Simulation summary

With harmonic transition-state theory on RPBE//rev-vdW-DF2, we obtain for the reaction Ni(tmeda)Cl* + Al(C2H5)3Cl* → Ni(tmeda)(C2H5)Cl* + Al(C2H5)2Cl* on Al-terminated NiAl(100) (tmeda: tetramethylethylenediamine) (remark: a bond is so stretched that an adsorbate may be little more than its pieces; a pose with a barely broken bond is lower; close to its periodic image, so may depend on the cell's size; a much lower path may exist; only an estimate, as no saddle converged; further bonds break past the saddle) a log10(k_rev/s⁻¹) at 300 °C, per site at unit coverages of -3.8.
With harmonic transition-state theory on r2SCAN+rVV10//rev-vdW-DF2, we obtain for the reaction H2O* + I* → HI* + OH* on Al/Cu-terminated η2-CuAl(001) (axes b < c < a) (remark: the same calculation in rev-vdW-DF2 missed its lab check on barriers) a log10(k_rev/s⁻¹) at 300 °C, per site at unit coverages of 12.5.
With harmonic transition-state theory on rev-vdW-DF2, we obtain for the reaction CH3C(C)CH* → CH3CCH* + C* on Al/Co-terminated CoAl(110) (remark: this method missed its lab check on barriers) a log10(k_rev/s⁻¹) at 300 °C, per site at unit coverages of 1.1.
Calculations on the reaction RhO(Cp)* → Rh(Cp)* + O* on Rh(100) with harmonic transition-state theory on r2SCAN+rVV10//rev-vdW-DF2 (remark: the same calculation in rev-vdW-DF2 missed its lab check on barriers; the barrier may be far too high, as the path may not begin at the reactant's lowest pose) yield a log10(k_rev/s⁻¹) at 300 °C, per site at unit coverages of 7.1.
Calculations on the reaction SiH2I2* → SiHI2* + H* on Co/Si-terminated CoSi(100) precovered with 1.9 (Cp) per nm² (cell cross-section 1.56 nm^2) with harmonic transition-state theory on r2SCAN+rVV10//rev-vdW-DF2 (remark: the same calculation in rev-vdW-DF2 missed its lab check on clean surfaces' barriers; the slab's lower magnetic state isn't used) yield a log10(k_rev/s⁻¹) at 300 °C, per site at unit coverages of 7.9 and a decadic logarithm of the reactive sticking coefficient at 300 °C in the absence of blocking by the layer of 0.0.
Calculations on the reaction Co(tmeda)Cl2* → CoCl2* + tmeda* on Si-terminated CoSi2(111) (tmeda: tetramethylethylenediamine) with harmonic transition-state theory on optB88-vdW//rev-vdW-DF2 (remark: the same calculation in rev-vdW-DF2 missed its lab check on barriers; a lower minimum than the products' lies just after the saddle) yield a log10(k_rev/s⁻¹) at 300 °C, per site at unit coverages of 3.8.
With harmonic transition-state theory on RPBE//rev-vdW-DF2, we obtain for the reaction SiH2I2* → SiH2I* + I* on Si-terminated IrSi(011) (axes b < a < c) precovered with 2.5 CH2CHCH2 per nm² (cell cross-section 1.57 nm^2) (remark: the saddle is mainly another motion than the bond's breaking) a log10(k_rev/s⁻¹) at 300 °C, per site at unit coverages of -8.8.
Calculations on HCOOH(a) → CHOH(a) + O(a) on the Mo(321) surface with a preadsorbed bromine density of 6.3 atoms/nm² (cell cross-section 1.11 nm^2) with harmonic transition-state theory on RPBE//rev-vdW-DF2 yield a log10(k_rev/s⁻¹) at 300 °C, per site at unit coverages of -0.7.
With harmonic transition-state theory on r2SCAN+rVV10//rev-vdW-DF2, we obtain for the elementary step SiH2I2* → SiHI2* + H* on the Si termination of NiSi2(111) at 15.6 nm⁻² Ni precoverage (cell cross-section 1.15 nm^2) (remark: the same calculation in rev-vdW-DF2 missed its lab check on clean surfaces' barriers) a log10(k_rev/s⁻¹) at 300 °C, per site at unit coverages of 11.9 and a base-10 logarithm of the reactive sticking coefficient at 300 °C of 0.0.
With harmonic transition-state theory on rev-vdW-DF2, we obtain for the reaction Al(CH3)3F* → Al(CH3)2F* + CH3* on Al/Ru-terminated RuAl(110) (remark: this method missed its lab check on barriers) a log10(k_rev/s⁻¹) at 300 °C, per site at unit coverages of 3.5.
With harmonic transition-state theory on rev-vdW-DF2, we obtain for the reaction SiHBr2* → SiBr2* + H* on Sc/Si-terminated ScSi(010) (axes c < a < b) (remark: this method missed its lab check on barriers; only an estimate, as no saddle converged) a log10(k_rev/s⁻¹) at 300 °C, per site at unit coverages of 8.8.
Calculations on the reaction Ta(NH)I4* → Ta(NH)I3* + I* on N-terminated ε-TaN(10-11) with harmonic transition-state theory on RPBE//rev-vdW-DF2 (remark: a pose with a barely broken bond is lower) yield a log10(k_rev/s⁻¹) at 300 °C, per site at unit coverages of 5.6.